Simulation summary

the gas-phase reaction HfI4 + CH3SH → Hf(CH3S)I3 + HI was studied in CCSD(T)//ωB97X-D3(BJ) (remark: the same calculation in ωB97M-V missed its lab check on activation energies; its basis overbinds saddles with such heavy atoms, so the barrier is probably too low), where its activation enthalpy at 298 K (from separated reactants, singlet path) equals 59.2 kJ/mol.
The etch step CF4(g) → CF3 (near the surface, with no covalent bond to it) + F (on 1 Ga) (CF4 breaking its C-F bond) on clean GaP(110) surface (1.25 nm² cell) was studied in RPBE//r²SCAN+rVV10 (remark: not checked against measurements; its electronic state is in doubt), where its reaction energy (from the separated reactants to the product) equals 2.15 eV.
Within r²SCAN on HSE06 geometries, Li on Ga's site next to Mg on Ga's site in wurtzite GaN (P63mc) (charge -1, spin 1, about Cs symmetry, nucleus: N with 3 Ga at 1.96 Å and 1 Li at 2.27 Å, 3.55 Å from the atom with the most spin) is found to have a quadrupole coupling eQVzz/h of ¹⁴N of 3.38 MHz and a net spin on the atom (in its Voronoi cell) of 0.669 electrons.
An O atom (bonded to 2 Ga and 1 Zn; 2.78 Å from the defect) at an O vacancy (charge 0; the missing O was bonded to 2 Ga and 1 Zn; nearest metals Ga at 1.5 Å, Ga at 1.6 Å, Zn at 3.3 Å, Ga at 3.3 Å and Ga at 3.5 Å) in Ga-Zn-O in the amorphous phase (Ga:Zn at. ratio 2:1) was studied in DFT-r2SCAN (remark: not checked against measurements; a learned potential made the glass; with the core hole its sign may differ), where its initial-state O 1s binding-energy shift (relative to its element's mean in the defect-free film) equals -0.10 eV and its initial-state O 1s binding-energy shift (relative to the same atom without the defect) equals -0.07 eV.
Within rev-vdW-DF2, AlH2(dmap) adsorbed on Ni(111) (dmap: 1-dimethylamino-2-propoxide) (remark: some starts fell apart, so it may be short-lived) is found to have a longest C-N bond length within the adsorbate of 1.52 Å and a longest Al-H bond length within the adsorbate of 1.92 Å.
Within transition-state theory on r²SCAN+rVV10, the etch step (*Ge)2(*SiF)GeF → (*Ge)2GeF2 + *Si (F moving from its neighbour; once the site has reacted with 1 F2) on bare Si0.5Ge0.5(100) with buckled dimers (p(2×2)) (1.22 nm² cell) (remark: this method missed its lab check on barriers; one random arrangement of the alloy) is found to have a log10 of the rate constant of crossing the barrier in s⁻¹ (25 °C) of -27.9, a log10 of the rate constant of crossing the barrier in s⁻¹ (250 °C) of -10.2 and a log10 of the rate constant of crossing the barrier in s⁻¹ (600 °C) of -0.8.
the Co-doped Σ3 (111)[1-10] coherent twin grain boundary of fcc Rh (substituting for Rh, 3.2 solute atoms per nm²) was studied in LDA + Landauer transport (remark: the same calculation in r2SCAN missed its lab check on pure metals' clean boundaries; what a magnetic solute adds depends strongly on the functional; may not be converged), where its specific resistance of one spin channel alone (spin up) equals 0.366 fΩ m² and its specific resistance of one spin channel alone (spin down) equals 0.251 fΩ m².
The etch step (*O)3Si(OH) + H2O(g) → (*O)2Si(OH)2 + *OH (H2O breaking the Si-O back bond) on NH2-terminated α-cristobalite SiO2(101) at 4.9 NH2 nm⁻² (1.63 nm² cell) was studied in transition-state theory on r²SCAN+rVV10 (remark: this method missed its lab check on barriers; a higher saddle may lie on the way; the surface is metastable, as it has a lower form), where its log10 of the rate of crossing the barrier in s⁻¹ (from the gas at 1 Torr, per free site, 25 °C) equals -16.9, its log10 of the rate of crossing the barrier in s⁻¹ (from the gas at 1 Torr, per free site, 250 °C) equals -8.9, its log10 of the rate of crossing the barrier in s⁻¹ (from the gas at 1 Torr, per free site, 600 °C) equals -4.5, its log10 of the rate constant of crossing the barrier in s⁻¹ (from the adsorbed state, 25 °C) equals -14.6, its log10 of the rate constant of crossing the barrier in s⁻¹ (from the adsorbed state, 250 °C) equals -2.9 and its log10 of the rate constant of crossing the barrier in s⁻¹ (from the adsorbed state, 600 °C) equals 3.4.